First-principles data

Task: estimate the r2SCAN result for Pd_Ga in CuAu-I ordered InGaAs₂ (No. 115) (In and Ga in alternate (001) planes (the real alloy is mostly random), charge -1, atom: As with 1 Ga at 2.42 Å, 1 Pd at 2.44 Å and 2 In at 2.63 Å, 2.4 Å from the defect).
Answer: As Bader charge q (ground state) -0.48 e and As Bader charge variation ΔQ with respect to the perfect lattice 0.21 e

Q: What does r²SCAN on r²SCAN+rVV10 geometries give for a surface As atom (bonded to 3 In, and to Si of the adsorbate; 0.4 Å below the adsorbate-free surface's top heavy atom) beside the adsorbed product of the step SiH3(NiPr2) → SiH3* + NiPr2* on pristine InAs (110) facet (adsorption density 0.64 nm⁻²) (remark: the product may have lower forms)?
A: The ground-state QTAIM charge of As is -0.97 e and the As Bader charge (core-hole state, incl. hole charge) is -0.98 e.

Q: What does r2SCAN give for Au on Ga's site in zinc-blende GaAs (F-43m) (charge -2)?
A: The q_Bader(As) averaged over 4 atoms 2.5 Å from the defect center is -0.49 e and the q_Bader(Ga) averaged over 11 atoms 4.0 Å from the defect center is 0.66 e.